K3O4Sr2Tl (No. 8) by rVV10 → formation energy per atom -1.86 eV atom⁻¹
Co2PdSi2 (No. 127) by PBEsol → formation energy per atom -0.62 eV atom⁻¹
MgPd2V (No. 123) by mBEEF → formation energy per atom -0.49 eV atom⁻¹
ordered SrScIn0.5Ga0.5 (No. 74) by PBEsol → formation energy per atom -0.36 eV atom⁻¹
SeSnTe3Zn2 (No. 8) by PET-MAD-S 1.6 (machine-learned potential) → formation energy per atom -0.46 eV atom⁻¹
GaLaNi2 (No. 194) by HSE06 → formation energy per atom -0.54 eV atom⁻¹
IrPtGe (F-43m) by SCAN (remark: doubtful: it includes the strain energy of another functional's geometry) → formation energy per atom -0.37 eV atom⁻¹
CrS2Sn (No. 166) by r²SCAN (remark: not the ground state) → formation energy per atom -0.75 eV atom⁻¹
Al3InN3P (No. 156) by PBEsol → formation energy per atom -0.65 eV atom⁻¹
Al2AsSb (R3m) by MACE-MPA-0 (machine-learned potential) → formation energy per atom -0.29 eV atom⁻¹
CuNbNiTa (No. 99) by LDA → formation energy per atom -0.03 eV atom⁻¹
Cd2NH (R-3m) by HSE06 (remark: doubtful: it includes the strain energy of another functional's geometry) → formation energy per atom 0.64 eV atom⁻¹
Mg3N3W (No. 63) by r²SCAN → formation energy per atom -0.76 eV atom⁻¹
AgAl4CuSi2Sr2 (No. 5) by HSE06 → formation energy per atom -0.32 eV atom⁻¹
TiNbSiGe (Pmm2) by PBEsol → formation energy per atom -0.45 eV atom⁻¹
ordered Ba0.5Sr0.5InN (No. 74) by HSE06 → formation energy per atom -0.36 eV atom⁻¹